DFT results

formula; space group; case; functional; remark; total magnetic moment per cell [μB]; maximum local spin moment [μB]
AgCoF4; P2/m; substitutional Ni on the Co site, on 1 of 4 sublattice sites; DFT-r2SCAN; -; 2.999; 3.124
K2CuBr3; Pnma; substitutional Se on the Br site (site 1 of 3), on 1 of 24 sublattice sites; DFT-PBEsol; -; 1; 0.242
CuAu-ordered CuInS2; P-4m2; Se substituting for In, 1 in 8; DFT-r2SCAN; -; 1; 0.189
Al3B5N5P3; Cm; neutral Al vacancy (site 3 of 3), calculated in a cell of 32 atoms; vdW-DF-cx; doubtful: the moment doesn't fit the electron count, so bands are partly filled on this k-mesh; 0.836; 0.111